First-principles data

1. KU<sub>2</sub>Se<sub>6</sub> (space group Immm): HSE calculated E<sub>gap</sub> 0.0 eV
2. C13H15ClN2O6 (space group P21): r2SCAN+rVV10 calculated E<sub>gap</sub> 2.2 eV
3. BaLaCuO<sub>3</sub> (space group Cmcm): r²SCAN calculated E<sub>gap</sub> 2.6 eV
4. TiNi<sub>2</sub>Ru (space group P4/mmm): r²SCAN calculated E<sub>gap</sub> 0.0 eV